Computed values

Formula, System, Functional, Remark, Result
Ga_i in amorphous Si2N2O, "net charge +3, mean of per-cell minimum-energy sites", r2SCAN, this method missed its lab check; a learned potential made the glass; the guest binds to a flaw of the glass in some cells, dNN of Ga 1.80 angstrom
HF on (111)-oriented diamond with a single hydrogen atom bonded to every surface carbon, "molecular adsorption, coverage 1.14 nm⁻²", r2SCAN+rVV10, -, shortest non-bonded adsorbate H to surface H distance 2.01 angstrom; maximum adsorption-induced F–H bond length change 0.005 angstrom
low-cristobalite SiO2(101) carrying 4.9 single silanol (≡Si–OH) sites per nm², "etch step (*O)2SiF2 + HBr(g) → (*O)SiBrF2 + *OH (HBr breaking the Si-O back bond; once the site has reacted with 1 HF), simulation cell of 1.63 nm²", transition-state theory on RPBE//r2SCAN+rVV10, r2SCAN+rVV10 missed its lab check on barriers, log10 of the rate of passage through the TS in s⁻¹ per free site from the gas-phase reactant at 1 Torr and 25 °C -23.8; log10 of the rate of passage through the TS in s⁻¹ per free site from the gas-phase reactant at 1 Torr and 250 °C -12.8; log10 of the rate of passage through the TS in s⁻¹ per free site from the gas-phase reactant at 1 Torr and 600 °C -6.9
Mo(110) at a terrace loading of 8.0 F/nm², "etch step *MoOF + *F → MoOF2(g) (the Mo is an adatom, and takes F from the terrace), surface area of 1.12 nm² per cell", transition-state theory on r2SCAN+rVV10, not checked against measurements; a lower path may exist; other bonds change too; the products lie above the transition state, log10[k(25 °C)/s⁻¹] for crossing the barrier -5.1; log10[k(250 °C)/s⁻¹] for crossing the barrier 2.8; log10[k(600 °C)/s⁻¹] for crossing the barrier 7.1